Calculated properties

## Sc2HfTaO (#123)
r²SCAN results
ΔEf: -1.14 eV per atom

## Ti2Ru3P2 (R3m)
PET-OMat-S (machine-learned potential) results
ΔEf: -0.66 eV per atom

## AlN (Fm-3m), -2% biaxial strain in the (110) plane
QSGW results
calculated energy gap: 6.94 eV
observed: unstrained AlN (wurtzite, P63mc): band gap 6.02 eV (298 K)

## MgCN2 (#166), (0001) in-plane biaxial strain of -1%
PBEsol results
remark: without LO-TO splitting
highest-frequency Γ mode without LO–TO splitting: 2156 cm⁻¹